DFT results

At the r2SCAN+rVV10 level, the etch step (*O)SiF3 + HF(g) + iPrOH(g) → *OH + CH3(CH(CH3)(OH))(g) + SiF4(g) (HF breaking the last Si-O back bond, with iPrOH as the proton's relay; once the site has reacted with 2 HF) on a-SiO₂ (4.1 OH/nm²) (four-coordinate Si site, Si-F = 1.56/1.57/1.57 Å and Si-O = 1.60 Å in the initial state, 1.60 Å bond dissociates, 1.45 nm² periodic cell) (remark: one patch of a glass that a learned potential made; one site of one small amorphous model; the surface is metastable, as it has a lower form) shows a new O-H bond length in the product of 0.98 Å.